compound; system; method; remark; result
α-quartz SiO₂(101̄0) surface with vicinal silanols at 7.6 per square nanometre; Al atom (bonded to 3 Cl, and to O of the surface) of intact adsorbed AlCl3, areal coverage of 0.76 per square nanometer; HSE06 ΔSCF on r2SCAN+rVV10 geometries; "its lab check passed, but had no case like this; its calibration, in a metal, may not carry over"; Al 2p3/2 binding energy (referenced to the vacuum level of the adsorbate-free surface, calibrated to one measured line) 80.98 eV
F-covered AlN(0001) (3 F per 4 topmost Al); "surface Al atom (bonded to 3 N, and to N of the adsorbate; 1.8 Å below the adsorbate-free surface's top heavy atom) beside intact adsorbed NH3, areal coverage of 1.00 per square nanometer"; PBEsol ΔSCF on r2SCAN+rVV10 geometries; "its lab check passed, but had no case like this; the slab has an unscreened polarization field; the slab's own field lowers the top's lines by roughly 0.55 eV against the substrate's; its calibration, in a metal, may not carry over; a bond of the surface opens"; Al 2p3/2 binding energy (referenced to the vacuum level of the adsorbate-free surface, calibrated to one measured line) 79.90 eV
bare α-Al2O3(0001); "surface Al atom (bonded to 3 O, and to N of the adsorbate; 0.4 Å above the adsorbate-free surface's top heavy atom; Al-O 1.72 to 1.73 Å, Al-adsorbate N 1.99 Å) beside intact adsorbed Ta(NMe2)5, coverage 0.73 per nm²"; r2SCAN ΔSCF on r2SCAN+rVV10 geometries; "its lab check passed, but had no case like this; partly dissociated, with a bond stretched by over 18%; its calibration, in a metal, may not carry over; at best metastable, as a reacted form is lower"; Al 2p3/2 binding energy (referenced to the vacuum level of the adsorbate-free surface, calibrated to one measured line) 78.02 eV
bare (111)-oriented aluminum surface; "surface Al atom (bonded to 6 Al, and to B of the adsorbate; 0.3 Å above the adsorbate-free surface's top heavy atom) beside the adsorbed product of the step B2H6 → H* + B2H5* (B2H6 dissociates at its B-H bond), areal coverage of 0.91 per square nanometer"; PBEsol ΔSCF on r2SCAN+rVV10 geometries; "its lab check passed, but had no case like this; the product may have lower forms"; "Al 2p3/2 core-level binding energy (CLBE, Fermi-level reference, aligned to one measured peak) 72.59 eV; Al 2p3/2 core-level shift with respect to the substrate line -0.06 eV"
Si(100)-(2×1), with one Cl on each dimer atom; "Al atom (in AlCl2; bonded to 2 Cl, and to Cl of the surface) of reacted AlMeCl2 (split into AlCl3 (with Cl from the slab, with no bond to the surface) and CH3 (on Si)), coverage 0.85 per nm²"; HSE06 ΔSCF on r2SCAN+rVV10 geometries; "its lab check passed, but had no case like this; its calibration, in a metal, may not carry over; other products may be lower"; Al 2p3/2 binding energy (referenced to the vacuum level of the adsorbate-free surface, calibrated to one measured line) 81.13 eV